According to DD-r2SCAN, sulfur substituting for oxygen ($\mathrm{S_{O}}$) in monoclinic HfO$_2$ (O site with Hf coordination number 3 and average bond distance 2.08 Å, supercell moment 0 μB for charge +6, 1 μB for charge +5, metastable atomic arrangement for charge +6) (remark: it has rearranged away from the named sites; the same atoms are lower as another defect; one charge is never the lowest (negative U); an unsure charge correction) has a ΔQ in the one-dimensional configuration coordinate diagram (+6/+5) of 5.85 amu^½ Å and a largest shift in atomic position between the relaxed +6 and +5 charge states of 0.79 Å.